| formula | theory | remark | maximum possible log10 k∞ at 200 °C, k∞ in s⁻¹ | maximum possible log10 k∞ at 300 °C, k∞ in s⁻¹ | maximum possible log10 k∞ at 400 °C, k∞ in s⁻¹ |
|---|---|---|---|---|---|
| gas-phase reaction Ta(OMe)5 → Ta(OMe)4 + OMe | a collision-limit estimate on r2SCAN-D4//PBE0-D3(BJ) | not checked against measurements | -25.5 | -17.7 | -12.3 |
| gas-phase reaction Cu(EtCp) → Cu + EtCp | a collision-limit estimate on r2SCAN-D4//PBE0-D3(BJ) | not checked against measurements | -6.0 | -2.1 | 0.7 |